1. In3AlAs4 in P-43m, no. 215, Sb replacing In, ordered alloy: HSE06 zero-phonon transition energy for hole capture by the q = +1 defect 0.73 eV, E_rel (h⁺ capture at q = +1) 0.20 eV, ⟨ħω⟩ (h⁺ capture, initial q = +1) 26 meV, S (Huang–Rhys, lower bound) for h⁺ capture at q = +1 7.8, classical activation energy for non-radiative capture of a hole by the defect with charge +1 0.35 eV, PL peak position for radiative hole capture by the +1 charge state 0.53 eV
2. C in Fd-3m, interstitial Pd: r2SCAN with HSE06 band edges (remark: a lower state may be missing; not converged with the cell's size) zero-phonon transition energy for hole capture by the q = -1 defect 3.30 eV, E_rel (h⁺ capture at q = -1) 0.22 eV, ⟨ħω⟩ (h⁺ capture, initial q = -1) 100 meV, S (Huang–Rhys, lower bound) for h⁺ capture at q = -1 2.2, classical activation energy for non-radiative capture of a hole by the defect with charge -1 11.02 eV, PL FWHM (300 K, hole capture, initial charge -1) 0.35 eV
3. normal spinel magnesium aluminate, N replacing O: HSE06 (remark: not checked against measurements) E_ZPL (electron capture, initial charge 0) 4.46 eV, lattice reorganization energy λ (e⁻ capture, initial q = 0) 1.54 eV, mean phonon energy of the q → q − 1 electron-capture transition with q = 0 79 meV, lower bound to the Huang-Rhys S factor for electron capture at a centre in charge state 0 19.5, classical ΔEb for nonradiative electron capture at charge 0 1.39 eV, emission peak energy for radiative electron capture in charge state 0 2.92 eV
4. monoclinic ZrO2 in P21/c, La on Zr's site: r2SCAN with HSE06 band edges + a polaron self-interaction correction (remark: a charge may not be stable; this method missed its lab check on levels) E_ZPL (electron capture, initial charge 0) 4.26 eV, lattice reorganization energy λ (e⁻ capture, initial q = 0) 1.21 eV, mean phonon energy of the q → q − 1 electron-capture transition with q = 0 68 meV, lower bound to the Huang-Rhys S factor for electron capture at a centre in charge state 0 17.8, classical ΔEb for nonradiative electron capture at charge 0 1.93 eV, PL FWHM (300 K, electron capture, initial charge 0) 0.73 eV
5. alpha-silicon nitride, B replacing Si, Wyckoff 6c, CN = 4 (N), d_avg = 1.73 Å: HSE06 (remark: not checked against measurements) E_ZPL (electron capture, initial charge 0) 5.23 eV, lattice reorganization energy λ (e⁻ capture, initial q = 0) 0.84 eV, mean phonon energy of the q → q − 1 electron-capture transition with q = 0 93 meV, lower bound to the Huang-Rhys S factor for electron capture at a centre in charge state 0 9.0, classical ΔEb for nonradiative electron capture at charge 0 5.74 eV, emission peak energy for radiative electron capture in charge state 0 4.39 eV
6. monoclinic gallium oxide, Mo replacing Ga, 4i Wyckoff site, 4 O neighbours, mean distance 1.85 Å: HSE06 E_ZPL (electron capture, initial charge +3) 2.53 eV, lattice reorganization energy λ (e⁻ capture, initial q = +3) 1.13 eV, mean phonon energy of the q → q − 1 electron-capture transition with q = +3 90 meV, lower bound to the Huang-Rhys S factor for electron capture at a centre in charge state +3 12.6, classical ΔEb for nonradiative electron capture at charge +3 0.43 eV, emission peak energy for radiative electron capture in charge state +3 1.40 eV
7. 3C-SiC in F-43m, Te on C's site: r2SCAN with HSE06 band edges (remark: an unsure finite-size correction) zero-phonon transition energy for hole capture by the q = +1 defect 1.94 eV, E_rel (h⁺ capture at q = +1) 0.15 eV, ⟨ħω⟩ (h⁺ capture, initial q = +1) 79 meV, S (Huang–Rhys, lower bound) for h⁺ capture at q = +1 1.8, classical activation energy for non-radiative capture of a hole by the defect with charge +1 5.48 eV, PL FWHM (300 K, hole capture, initial charge +1) 0.27 eV
8. sinoite (disilicon dinitride oxide), P replacing N: DD-RSH-CAM E_ZPL (electron capture, initial charge +1) 6.30 eV, lattice reorganization energy λ (e⁻ capture, initial q = +1) 1.11 eV, mean phonon energy of the q → q − 1 electron-capture transition with q = +1 77 meV, lower bound to the Huang-Rhys S factor for electron capture at a centre in charge state +1 14.4, classical ΔEb for nonradiative electron capture at charge +1 6.04 eV, emission peak energy for radiative electron capture in charge state +1 5.18 eV
9. α-quartz silica, Pd replacing Si: r2SCAN with HSE06 band edges E_ZPL (electron capture, initial charge 0) 4.68 eV, lattice reorganization energy λ (e⁻ capture, initial q = 0) 0.96 eV, mean phonon energy of the q → q − 1 electron-capture transition with q = 0 95 meV, classical ΔEb for nonradiative electron capture at charge 0 3.58 eV, PL FWHM (300 K, electron capture, initial charge 0) 0.73 eV
10. GaAl7N8 in Cm, Ru on Ga's site, an ordered alloy: HSE06 zero-phonon transition energy for hole capture by the q = 0 defect 2.76 eV, E_rel (h⁺ capture at q = 0) 0.72 eV, ⟨ħω⟩ (h⁺ capture, initial q = 0) 83 meV, S (Huang–Rhys, lower bound) for h⁺ capture at q = 0 8.6, classical activation energy for non-radiative capture of a hole by the defect with charge 0 1.45 eV, PL peak position for radiative hole capture by the 0 charge state 2.04 eV
11. zinc-blende cadmium sulfide in F-43m, no. 216, Sn replacing Cd: HSE06 (remark: a charge may not be stable) zero-phonon transition energy for hole capture by the q = +1 defect 1.47 eV, E_rel (h⁺ capture at q = +1) 0.76 eV, ⟨ħω⟩ (h⁺ capture, initial q = +1) 32 meV, S (Huang–Rhys, lower bound) for h⁺ capture at q = +1 23.6, classical activation energy for non-radiative capture of a hole by the defect with charge +1 0.17 eV, PL peak position for radiative hole capture by the +1 charge state 0.72 eV
12. 2H-tungsten diselenide, Si replacing Se: r2SCAN+rVV10 with HSE06 band edges E_ZPL (electron capture, initial charge 0) 0.97 eV, lattice reorganization energy λ (e⁻ capture, initial q = 0) 0.25 eV, mean phonon energy of the q → q − 1 electron-capture transition with q = 0 33 meV, lower bound to the Huang-Rhys S factor for electron capture at a centre in charge state 0 7.4, classical ΔEb for nonradiative electron capture at charge 0 0.53 eV, PL FWHM (300 K, electron capture, initial charge 0) 0.28 eV
13. InAl7N8 in Cm, no. 8, interstitial Ru, ordered alloy: DD-RSH-CAM (remark: a lower state may be missing; this method missed its lab check on levels) zero-phonon transition energy for hole capture by the q = +1 defect 3.67 eV, E_rel (h⁺ capture at q = +1) 1.19 eV, ⟨ħω⟩ (h⁺ capture, initial q = +1) 63 meV, S (Huang–Rhys, lower bound) for h⁺ capture at q = +1 18.9, classical activation energy for non-radiative capture of a hole by the defect with charge +1 1.29 eV, PL peak position for radiative hole capture by the +1 charge state 2.48 eV
14. MgO (magnesium oxide) in Fm-3m, no. 225, K replacing Mg: DD-RSH-CAM (remark: this method missed its lab check on levels) E_ZPL (electron capture, initial charge 0) 6.50 eV, lattice reorganization energy λ (e⁻ capture, initial q = 0) 1.46 eV, mean phonon energy of the q → q − 1 electron-capture transition with q = 0 68 meV, lower bound to the Huang-Rhys S factor for electron capture at a centre in charge state 0 21.6, classical ΔEb for nonradiative electron capture at charge 0 4.35 eV, emission peak energy for radiative electron capture in charge state 0 5.04 eV
15. Si2CN4 in Aea2, Gd on Si's site: HSE06 (remark: not checked against measurements) E_ZPL (electron capture, initial charge 0) 4.94 eV, lattice reorganization energy λ (e⁻ capture, initial q = 0) 1.05 eV, mean phonon energy of the q → q − 1 electron-capture transition with q = 0 91 meV, classical ΔEb for nonradiative electron capture at charge 0 3.60 eV, emission peak energy for radiative electron capture in charge state 0 3.89 eV, PL FWHM (300 K, electron capture, initial charge 0) 0.75 eV
16. cubic Y2O3 in Ia-3, vanadium (V, which isn't a vacancy) on Y's site, on the 24d site with 6 O neighbours at a mean 2.28 Å: DD-RSH-CAM (remark: this method missed its lab check on levels) E_ZPL (electron capture, initial charge +1) 4.11 eV, lattice reorganization energy λ (e⁻ capture, initial q = +1) 1.72 eV, mean phonon energy of the q → q − 1 electron-capture transition with q = +1 75 meV, lower bound to the Huang-Rhys S factor for electron capture at a centre in charge state +1 22.9, classical ΔEb for nonradiative electron capture at charge +1 0.83 eV, emission peak energy for radiative electron capture in charge state +1 2.39 eV
17. zinc-blende aluminum arsenide, Cr replacing Al: DD-RSH-CAM (remark: this method missed its lab check on levels) E_ZPL (electron capture, initial charge 0) 1.37 eV, lattice reorganization energy λ (e⁻ capture, initial q = 0) 0.21 eV, mean phonon energy of the q → q − 1 electron-capture transition with q = 0 36 meV, lower bound to the Huang-Rhys S factor for electron capture at a centre in charge state 0 5.9, classical ΔEb for nonradiative electron capture at charge 0 1.62 eV, emission peak energy for radiative electron capture in charge state 0 1.16 eV
18. c-silicon, interstitial As: HSE06 (remark: a lower state may be missing; this method missed its lab check on levels) E_ZPL (electron capture, initial charge +1) 0.59 eV, lattice reorganization energy λ (e⁻ capture, initial q = +1) 0.18 eV, mean phonon energy of the q → q − 1 electron-capture transition with q = +1 30 meV, lower bound to the Huang-Rhys S factor for electron capture at a centre in charge state +1 6.2, classical ΔEb for nonradiative electron capture at charge +1 0.23 eV, emission peak energy for radiative electron capture in charge state +1 0.41 eV
19. HfZrO4 (HZO) in Cmmm, no. 65, N replacing O, 4g site, 1 × Hf + 2 × Zr at avg. 2.10 Å: r2SCAN with HSE06 band edges (remark: this method missed its lab check on levels) E_ZPL (electron capture, initial charge 0) 3.50 eV, lattice reorganization energy λ (e⁻ capture, initial q = 0) 1.14 eV, mean phonon energy of the q → q − 1 electron-capture transition with q = 0 55 meV, lower bound to the Huang-Rhys S factor for electron capture at a centre in charge state 0 20.8, classical ΔEb for nonradiative electron capture at charge 0 1.23 eV, PL FWHM (300 K, electron capture, initial charge 0) 0.66 eV
20. ScAl7N8 in Cm, no. 8, interstitial Mo, ordered alloy: HSE06 (remark: a lower state may be missing; this method missed its lab check on levels) zero-phonon transition energy for hole capture by the q = +1 defect 2.74 eV, E_rel (h⁺ capture at q = +1) 0.64 eV, ⟨ħω⟩ (h⁺ capture, initial q = +1) 81 meV, S (Huang–Rhys, lower bound) for h⁺ capture at q = +1 7.9, classical activation energy for non-radiative capture of a hole by the defect with charge +1 1.74 eV, PL peak position for radiative hole capture by the +1 charge state 2.10 eV
21. rhombohedral YOF in R-3m, Ti on Y's site: HSE06 (remark: this method missed its lab check on levels) zero-phonon transition energy for hole capture by the q = 0 defect 4.08 eV, E_rel (h⁺ capture at q = 0) 1.65 eV, ⟨ħω⟩ (h⁺ capture, initial q = 0) 64 meV, S (Huang–Rhys, lower bound) for h⁺ capture at q = 0 25.8, classical activation energy for non-radiative capture of a hole by the defect with charge 0 0.89 eV, PL peak position for radiative hole capture by the 0 charge state 2.43 eV
22. tetragonal lead titanate, Zr replacing Pb: HSE06 zero-phonon transition energy for hole capture by the q = +1 defect 2.71 eV, E_rel (h⁺ capture at q = +1) 0.88 eV, ⟨ħω⟩ (h⁺ capture, initial q = +1) 81 meV, S (Huang–Rhys, lower bound) for h⁺ capture at q = +1 10.9, classical activation energy for non-radiative capture of a hole by the defect with charge +1 0.95 eV, PL peak position for radiative hole capture by the +1 charge state 1.83 eV
23. α-quartz germanium dioxide in P3121, no. 152, P replacing O: DD-RSH-CAM (remark: this method missed its lab check on levels) zero-phonon transition energy for hole capture by the q = -1 defect 6.16 eV, E_rel (h⁺ capture at q = -1) 0.98 eV, ⟨ħω⟩ (h⁺ capture, initial q = -1) 66 meV, S (Huang–Rhys, lower bound) for h⁺ capture at q = -1 14.9, classical activation energy for non-radiative capture of a hole by the defect with charge -1 6.83 eV, PL peak position for radiative hole capture by the -1 charge state 5.18 eV
24. Cu2O (cuprous oxide) in Pn-3m, no. 224, P replacing O: HSE06 (remark: not checked against measurements) E_ZPL (electron capture, initial charge 0) 1.33 eV, lattice reorganization energy λ (e⁻ capture, initial q = 0) 0.18 eV, mean phonon energy of the q → q − 1 electron-capture transition with q = 0 31 meV, lower bound to the Huang-Rhys S factor for electron capture at a centre in charge state 0 5.9, classical ΔEb for nonradiative electron capture at charge 0 1.80 eV, emission peak energy for radiative electron capture in charge state 0 1.15 eV
25. alpha-aluminum fluoride in R-3c, no. 167, Si replacing F: HSE06 (remark: a charge may not be stable) E_ZPL (electron capture, initial charge +2) 5.52 eV, lattice reorganization energy λ (e⁻ capture, initial q = +2) 1.88 eV, mean phonon energy of the q → q − 1 electron-capture transition with q = +2 70 meV, lower bound to the Huang-Rhys S factor for electron capture at a centre in charge state +2 26.8, classical ΔEb for nonradiative electron capture at charge +2 1.77 eV, emission peak energy for radiative electron capture in charge state +2 3.65 eV
26. rhombohedral germanium telluride, Zr replacing Ge: HSE06 (remark: not converged with the cell's size; a less sure level; a charge may not be stable; this method missed its lab check on levels) zero-phonon transition energy for hole capture by the q = +1 defect 0.44 eV, E_rel (h⁺ capture at q = +1) 0.17 eV, PL peak position for radiative hole capture by the +1 charge state 0.27 eV, PL FWHM (300 K, hole capture, initial charge +1) 0.22 eV
27. 2H-WS2 in P63/mmc, C on W's site: DD-RSH-CAM E_ZPL (electron capture, initial charge 0) 1.01 eV, lattice reorganization energy λ (e⁻ capture, initial q = 0) 0.06 eV, emission peak energy for radiative electron capture in charge state 0 0.95 eV, PL FWHM (300 K, electron capture, initial charge 0) 0.13 eV
28. GeSi3 in P-4m2, no. 115, interstitial Zn, ordered alloy: r2SCAN with HSE06 band edges (remark: a lower state may be missing; this method missed its lab check on levels) zero-phonon transition energy for hole capture by the q = 0 defect 0.46 eV, E_rel (h⁺ capture at q = 0) 0.03 eV, PL FWHM (300 K, hole capture, initial charge 0) 0.09 eV
29. yttrium aluminum garnet (YAG), Mg replacing Y: DD-RSH-CAM (remark: this method missed its lab check on levels) E_ZPL (electron capture, initial charge 0) 5.65 eV, lattice reorganization energy λ (e⁻ capture, initial q = 0) 1.57 eV, mean phonon energy of the q → q − 1 electron-capture transition with q = 0 68 meV, lower bound to the Huang-Rhys S factor for electron capture at a centre in charge state 0 23.1, classical ΔEb for nonradiative electron capture at charge 0 2.66 eV, emission peak energy for radiative electron capture in charge state 0 4.08 eV
30. wurtzite cadmium selenide in P63mc, no. 186, interstitial C: HSE06 (remark: a lower state may be missing; this method missed its lab check on levels) zero-phonon transition energy for hole capture by the q = 0 defect 1.06 eV, E_rel (h⁺ capture at q = 0) 0.50 eV, ⟨ħω⟩ (h⁺ capture, initial q = 0) 47 meV, classical activation energy for non-radiative capture of a hole by the defect with charge 0 0.16 eV, PL peak position for radiative hole capture by the 0 charge state 0.56 eV, PL FWHM (300 K, hole capture, initial charge 0) 0.43 eV
31. zinc-blende aluminum phosphide, Sb replacing Al: DD-RSH-CAM zero-phonon transition energy for hole capture by the q = +1 defect 1.41 eV, E_rel (h⁺ capture at q = +1) 0.35 eV, ⟨ħω⟩ (h⁺ capture, initial q = +1) 41 meV, S (Huang–Rhys, lower bound) for h⁺ capture at q = +1 8.4, classical activation energy for non-radiative capture of a hole by the defect with charge +1 0.81 eV, PL peak position for radiative hole capture by the +1 charge state 1.06 eV
32. ferroelectric LiTaO3 in R3c, interstitial Ti: r2SCAN with HSE06 band edges (remark: a lower state may be missing; the guest may have taken a host atom's site) zero-phonon transition energy for hole capture by the q = +3 defect 3.89 eV, E_rel (h⁺ capture at q = +3) 1.04 eV, ⟨ħω⟩ (h⁺ capture, initial q = +3) 74 meV, S (Huang–Rhys, lower bound) for h⁺ capture at q = +3 14.0, classical activation energy for non-radiative capture of a hole by the defect with charge +3 1.96 eV, PL FWHM (300 K, hole capture, initial charge +3) 0.69 eV